Simulation summary

Formula & Space group & experimental value & Theory & Formation energy [eV per atom] \\
\hline
calcium metagermanate perovskite & Pnma & CaGeO3 (triclinic, P-1): formation enthalpy -1285.3 kJ/mol (298 K) & GGA-PBE & -2.2 \\